Simulation summary

Task: estimate the hybrid DFT (HSE06) result for the Cd-Nb-Au compound CdNbAu2 (#123).
Answer: density of states within about 0.2 eV of the Fermi level 0.519 states/eV per atom, mean Fermi velocity 7.038 10⁵ m/s, shear modulus (Hill average) 39.72 GPa, Young's modulus (Hill average) 108.5 GPa, elastic constant C11 169.4 GPa and elastic constant C12 116.6 GPa